r2SCAN run on rubidium calcium hydride Rb₂CaH₄ (space group No. 139) finished: net spin moment = 0.00 μB per atom